Calculated properties

Calculations on ScMnRh₆ (space group #123) with r²SCAN yield a Sc 3d orbital occupancy per atom of 1.8, a band center ε_3d − EF of occupied Sc states of -2.55 eV, a Mn 3d orbital occupancy per atom of 5.5, a band center ε_3d − EF of occupied Mn states of -2.81 eV, a Rh 4d orbital occupancy per atom of 8.3 and a band center ε_4d − EF of occupied Rh states of -2.65 eV.

With r2SCAN+U, we obtain for PbLaCoSbO₆ (space group #7) a Pb 6s orbital occupancy per atom of 1.9, a band center ε_6s − E_VBM of occupied Pb states of -5.62 eV, a Pb 6p orbital occupancy per atom of 0.9, a band center ε_6p − E_VBM of occupied Pb states of -3.48 eV, a La 5d orbital occupancy per atom of 1.1 and a band center ε_5d − E_VBM of occupied La states of -3.38 eV.

With r2SCAN+U, we obtain for Sr₃Fe₂PdO₉ (space group #164) a Fe 3d orbital occupancy per atom of 5.6, a band center ε_3d − EF of occupied Fe states of -5.87 eV, a Pd 4d orbital occupancy per atom of 7.8, a band center ε_4d − EF of occupied Pd states of -4.02 eV, an O 2p orbital occupancy per atom of 5.1 and a band center ε_2p − EF of occupied O states of -2.46 eV.

Calculations on Hf₃Ti₂In₄ (space group #12) with r²SCAN yield an In 5p orbital occupancy per atom of 2.4 and a band center ε_5p − EF of occupied In states of -3.00 eV.

With r²SCAN, we obtain for SrPdPt₂Ge₂ (space group #164) a Pd 4d orbital occupancy per atom of 9.3, a band center ε_4d − EF of occupied Pd states of -3.10 eV, a Pt 5d orbital occupancy per atom of 9.0, a band center ε_5d − EF of occupied Pt states of -3.74 eV, a Ge 4s orbital occupancy per atom of 1.5 and a band center ε_4s − EF of occupied Ge states of -9.17 eV.

Calculations on HfZrCu₂Ga₂ (space group #187) with r²SCAN yield a Hf 5d orbital occupancy per atom of 3.1, a band center ε_5d − EF of occupied Hf states of -2.42 eV, a Zr 4d orbital occupancy per atom of 3.1, a band center ε_4d − EF of occupied Zr states of -2.05 eV, a Cu 3d orbital occupancy per atom of 9.6 and a band center ε_3d − EF of occupied Cu states of -3.59 eV.

Calculations on C11H7Cl3N2O (space group P-1) with r2SCAN+rVV10 yield a N 2p orbital occupancy per atom of 3.6, a band center ε_2p − E_VBM of occupied N states of -4.66 eV, a Cl 3p orbital occupancy per atom of 5.0 and a band center ε_3p − E_VBM of occupied Cl states of -3.41 eV.

Calculations on CuIBr (space group #14) with r2SCAN+U+rVV10 yield a Cu 3d orbital occupancy per atom of 9.8, a band center ε_3d − EF of occupied Cu states of -2.07 eV, an I 5p orbital occupancy per atom of 5.1, a band center ε_5p − EF of occupied I states of -2.38 eV, a Br 4p orbital occupancy per atom of 5.5 and a band center ε_4p − EF of occupied Br states of -2.83 eV.

Calculations on HfNi9Al2 (space group P4/mmm) with r²SCAN yield a Hf 5d orbital occupancy per atom of 3.3, a band center ε_5d − EF of occupied Hf states of -3.21 eV, a Ni 3d orbital occupancy per atom of 8.9, a band center ε_3d − EF of occupied Ni states of -2.02 eV, an Al 3p orbital occupancy per atom of 2.4 and a band center ε_3p − EF of occupied Al states of -4.30 eV.

Calculations on KNaAsSe₃ (space group #63) with r2SCAN+rVV10 yield a K 3p orbital occupancy per atom of 6.0, a band center ε_3p − EF of occupied K states of -13.68 eV, an As 4s orbital occupancy per atom of 1.6, a band center ε_4s − EF of occupied As states of -11.79 eV, an As 4p orbital occupancy per atom of 2.9 and a Se 4p orbital occupancy per atom of 4.7.

Calculations on NiInZrS₃ (space group #11) with r²SCAN yield a Ni 3d orbital occupancy per atom of 8.8, a band center ε_3d − EF of occupied Ni states of -1.94 eV, an In 5s orbital occupancy per atom of 1.8, a band center ε_5s − EF of occupied In states of -3.40 eV, an In 5p orbital occupancy per atom of 1.0 and a Zr 4d orbital occupancy per atom of 2.8.

With r²SCAN, we obtain for LaPdAg₂In₄ (space group #166) a La 5d orbital occupancy per atom of 2.2, a band center ε_5d − EF of occupied La states of -1.84 eV, a La 4f orbital occupancy per atom of 0.1, a band center ε_4f − EF of occupied La states of -1.13 eV, a Pd 4d orbital occupancy per atom of 9.4 and a band center ε_4d − EF of occupied Pd states of -3.15 eV.

With r2SCAN+U+rVV10, we obtain for CsTlWBr₆ (space group #163) a Br 4p orbital occupancy per atom of 5.4 and a band center ε_4p − E_VBM of occupied Br states of -2.11 eV.

Calculations on Cs₄PaNp₃S₁₂ (space group #229) with r2SCAN+rVV10 yield a Cs 5p orbital occupancy per atom of 6.0, a band center ε_5p − EF of occupied Cs states of -7.48 eV, a Pa 6d orbital occupancy per atom of 2.8, a Pa 5f orbital occupancy per atom of 1.7, a band center ε_5f − EF of occupied Pa states of -1.74 eV and a Np 6d orbital occupancy per atom of 2.6.

With r2SCAN+rVV10, we obtain for Zn₂MnTe₃ (space group #9) a Te 5p orbital occupancy per atom of 5.0 and a band center ε_5p − E_VBM of occupied Te states of -2.31 eV.

With r2SCAN+rVV10, we obtain for SbOSe (space group #5) a Se 4p orbital occupancy per atom of 4.2 and a band center ε_4p − E_VBM of occupied Se states of -3.10 eV.

Calculations on BaFe(PO₄)F₂ (space group #14) with r2SCAN+U yield a Ba 5p orbital occupancy per atom of 6.0, a band center ε_5p − E_VBM of occupied Ba states of -10.16 eV, a Fe 3d orbital occupancy per atom of 5.6, a band center ε_3d − E_VBM of occupied Fe states of -6.07 eV, a P 3p orbital occupancy per atom of 1.0 and a band center ε_3p − E_VBM of occupied P states of -4.81 eV.

Calculations on LaNiAgP₂ (space group #129) with r²SCAN yield a La 5d orbital occupancy per atom of 2.2, a La 4f orbital occupancy per atom of 0.2, a band center ε_4f − EF of occupied La states of -2.17 eV, a Ni 3d orbital occupancy per atom of 8.8, a band center ε_3d − EF of occupied Ni states of -2.69 eV and an Ag 4d orbital occupancy per atom of 9.8.

Calculations on ordered Cs₂Ga₂.₅Al₀.₅ (space group #5) with r²SCAN yield a Cs 5p orbital occupancy per atom of 6.0, a band center ε_5p − E_VBM of occupied Cs states of -10.22 eV, a Ga 4s orbital occupancy per atom of 1.3, a band center ε_4s − E_VBM of occupied Ga states of -5.14 eV, a Ga 4p orbital occupancy per atom of 2.2 and a band center ε_4p − E_VBM of occupied Ga states of -1.97 eV.

Calculations on La6IrBr10 (space group P-1) with r2SCAN+rVV10 yield a La 5d orbital occupancy per atom of 1.8, a band center ε_5d − E_VBM of occupied La states of -3.30 eV, a La 4f orbital occupancy per atom of 0.2, a band center ε_4f − E_VBM of occupied La states of -3.17 eV, an Ir 5d orbital occupancy per atom of 7.7 and a band center ε_5d − E_VBM of occupied Ir states of -3.07 eV.

Calculations on potassium Kurrol's salt (KPO₃) with r²SCAN yield a K 3p orbital occupancy per atom of 6.0, a band center ε_3p − E_VBM of occupied K states of -10.57 eV, a P 3p orbital occupancy per atom of 1.2, a band center ε_3p − E_VBM of occupied P states of -5.12 eV, an O 2p orbital occupancy per atom of 5.0 and a band center ε_2p − E_VBM of occupied O states of -2.43 eV.

With r²SCAN, we obtain for NaPTeO₅ (space group #2) a P 3p orbital occupancy per atom of 1.1, a band center ε_3p − E_VBM of occupied P states of -5.16 eV, a Te 5s orbital occupancy per atom of 1.5, a band center ε_5s − E_VBM of occupied Te states of -8.39 eV, a Te 5p orbital occupancy per atom of 1.8 and a band center ε_5p − E_VBM of occupied Te states of -4.76 eV.

Calculations on SrCoN (space group #131) with r²SCAN yield a Co 3d orbital occupancy per atom of 7.7, a band center ε_3d − EF of occupied Co states of -1.84 eV, a N 2p orbital occupancy per atom of 4.5 and a band center ε_2p − EF of occupied N states of -3.55 eV.

Calculations on MnPd₅Cu₄ (space group #123) with r²SCAN yield a Mn 3d orbital occupancy per atom of 5.4, a band center ε_3d − EF of occupied Mn states of -3.22 eV, a Pd 4d orbital occupancy per atom of 9.5, a band center ε_4d − EF of occupied Pd states of -2.66 eV, a Cu 3d orbital occupancy per atom of 9.8 and a band center ε_3d − EF of occupied Cu states of -1.98 eV.